DFT results

With PET-OMat-S (machine-learned potential), we obtain for GeS5Sc5 in C2/m, #12 (remark: without LO-TO splitting) an ω_max(Γ) of 303 cm-1.